Calculated properties

Compound & Symmetry & System & measured & Functional & Remark & Surface energy per unit area [J/m2] \\
\hline
orthorhombic CGe$_{2}$Si$_{2}$Sn & Imm2, No. 44 & (100) face, 5.4 Å thick & - & PBEsol & - & 0.76 \\
tetragonal Bi$_{2}$Cu & I4/mcm, No. 140 & (101) face, 4.4 Å thick & - & PBEsol & - & 0.43 \\
Ti2PtNiGe2 & R3m & (11-20) surface, 4.1 Å film & - & PBEsol & - & 2.07 \\
hexagonal La$_{2}$O$_{3}$ & P-3m1, No. 164 & (11-20) face, 7.8 Å thick & - & PBEsol & - & 1.07 \\
W2MoSi6 & C222 & (001) surface, 6.6 Å film & - & LDA & doubtful: it includes the strain energy of another functional's geometry & 2.40 \\
rock-salt OZn & Fm-3m, No. 225 & (110) face, 7.7 Å thick & - & PW91 & doubtful: it includes the strain energy of another functional's geometry & 1.43 \\
diaspore (AlHO$_{2}$) & - & (010) face, 5.7 Å thick & AlHO2 (boehmite, Cmcm): mean surface energy = 0.5 J/m² (surface enthalpy) & r2SCAN & doubtful: it includes the strain energy of another functional's geometry & 1.63 \\
tetragonal CoFe$_{2}$Ni & P4/mmm, No. 123 & (110) face, 8.1 Å thick & - & PBE & doubtful: it includes the strain energy of another functional's geometry & 1.86 \\